First-principles data

According to r²SCAN+rVV10, Cd2TeSe in P-4m2 has a B0 of 48 GPa.
At the r²SCAN+rVV10 level, Sn2(SO4)F2·H2O in P2_1/c, #14 shows a B0 of 26 GPa.
At the r²SCAN level, CaMg2Cu2Si2 in R-3m shows a B0 of 71 GPa.
According to r²SCAN, Cu5SiSb in P4/mmm has a B0 of 124 GPa.
According to r²SCAN+rVV10, C4H3N3O4Zn in Pca21 has a B0 of 20 GPa.
At the r²SCAN+rVV10 level, Y2LaCaSe4 in P2/m, #10 shows a B0 of 75 GPa.
According to r²SCAN, MoZr2Ge6 in C222, #21 has a B0 of 135 GPa.
According to r²SCAN, Cd2EuP2 in P-3m1, #164 has a B0 of 61 GPa.
At the r²SCAN+rVV10 level, AuLaS2 in C2/m, #12 shows a B0 of 43 GPa.
At the r²SCAN level, Ga2InLa2 in Cmmm, #65 shows a B0 of 55 GPa.
At the r²SCAN level, ZrCuNaS3 in Cmcm, #63 shows a B0 of 47 GPa.
According to r²SCAN, Zn2Fe3 in P-1, #2 has a B0 of 138 GPa.
At the r²SCAN level, Ca3Al2P4 in Pnnm shows a B0 of 57 GPa.
At the r²SCAN level, CuNi in Cm, #8 shows a B0 of 188 GPa.
According to r²SCAN, Rb7NaSi8 in Pa-3 has a B0 of 16 GPa.
According to r²SCAN+rVV10, AuBiBaTe3 in P2_1/m, #11 has a B0 of 35 GPa.